lanthanum rhodium tin antimonide La2Rh4SnSb3 (space group P-4m2); r2SCAN; bulk modulus K: 123 GPa
Mn16SnSi15O48 (space group P1); r2SCAN+U; bulk modulus K: 93 GPa